Crystal & Functional & Result \\
\hline
C2/m bismuth diselenide (10$\bar{1}$)/P$\bar{6}$2m CaAgP(10$\bar{1}$0) junction & r²SCAN+rVV10 with HSE06 band edges & VBO (BiSe$_2$ relative to CaAgP) -0.964 eV; CBO (BiSe$_2$ relative to CaAgP) -0.162 eV \\
P4/nmm NaMgAs(001)/P3$_1$21 tellurium(10$\bar{1}$0) junction, fit 2 & r²SCAN+rVV10 with HSE06 band edges & VBO (NaMgAs relative to Te) 0.210 eV; CBO (NaMgAs relative to Te) 1.55 eV \\